Q: What does r²SCAN+rVV10 give for a short-circuited Ru(0001)/ZrO2(111)/Ru(0001) capacitor with a polar Pca2_1 film (6 cation planes thick, hcp Ru strained to fit the film, abrupt single-domain model, polarization counted from cubic fluorite, polarized from bottom to top, with one O vacancy just under cation plane 2 from the bottom (by its place in the cubic fluorite), on a site that is threefold in the bulk, one per 46 Å², neutral cell) (remark: not checked against measurements; the defect may be spread over several sites)?
A: The distance from the emptied site to the nearest Zr (after relaxation) is 2.12 Å and the distance from the emptied site to the nearest O (after relaxation) is 1.53 Å.

Task: estimate the r²SCAN+rVV10 result for ferroelectric orthorhombic (Pca2_1) Hf0.5Zr0.5O2(111) sandwiched between short-circuited Ir(111) electrodes (6 cation planes thick, ordered alloy, fcc Ir strained to fit the film, abrupt single-domain model, polarization counted from cubic fluorite, polarized from bottom to top, with one O vacancy just above cation plane 4 from the bottom (by its place in the cubic fluorite), on a site that is fourfold in the bulk, one per 45 Å², neutral cell) (remark: not checked against measurements).
Answer: distance from the emptied site to the nearest Zr (after relaxation) 2.18 Å, distance from the emptied site to the nearest O (after relaxation) 2.41 Å and distance from the emptied site to the nearest Hf (after relaxation) 2.24 Å

Q: What does r²SCAN+rVV10 give for a shorted capacitor of polar (Pca21) Hf0.5Zr0.5O2 (111) between Pt(111) electrodes (6 cation planes thick, ordered alloy, fcc Pt strained to fit the film, abrupt single-domain model, polarization counted from cubic fluorite, polarized from bottom to top, with one O vacancy just under cation plane 6 from the bottom (by its place in the cubic fluorite), on a site that is threefold in the bulk, one per 45 Å², neutral cell) (remark: not checked against measurements; an electrode reconstructed; the vacancy moved to another sort of site, and these values are for that one)?
A: The distance from the emptied site to the nearest Zr (after relaxation) is 2.00 Å, the distance from the emptied site to the nearest Pt (after relaxation) is 1.62 Å, the distance from the emptied site to the nearest O (after relaxation) is 2.20 Å and the distance from the emptied site to the nearest Hf (after relaxation) is 2.18 Å.

Q: What does r²SCAN+rVV10 give for a short-circuited capacitor of orthorhombic Pca2_1 Hf0.5Zr0.5O2(001) with ZrN(001) electrodes (8 cation planes thick, ordered alloy, rock-salt ZrN strained to fit the film, abrupt single-domain model, polarization counted from cubic fluorite, polarized from bottom to top, with one O moved from the film's outermost layer into the electrode at the top interface, one per 53 Å², neutral cell) (remark: not checked against measurements)?
A: The distance from the emptied site to the nearest Zr (after relaxation) is 2.00 Å, the distance from the emptied site to the nearest O (after relaxation) is 2.51 Å, the distance from the emptied site to the nearest Hf (after relaxation) is 2.31 Å, the distance from the moved O to the nearest Zr (after relaxation) is 2.03 Å and the distance from the moved O to the nearest N (after relaxation) is 2.37 Å.